Calculated properties

At the Boltzmann equation in r2SCAN+U level, CuBe<sub>2</sub>AlO<sub>4</sub> (space group P-3m1) (temperature: 300) shows an isotropically averaged lattice contribution to the thermal conductivity at 300 K (DFT+U, r2SCAN functional) of 87.0 W/m·K, a lattice thermal conductivity along the least conductive direction at 300 K (BTE, r2SCAN+U) of 55.22 W/m·K, a r2SCAN+U Boltzmann-transport phonon thermal conductivity anisotropy factor (highest/lowest direction) at T = 300 K of 1.86, a mean relative phonon linewidth at 300 K (BTE, r2SCAN+U) of 0.58 % and an off-diagonal share of the phonon thermal conductivity at 300 K in an r2SCAN+U BTE calculation of 0.34 %.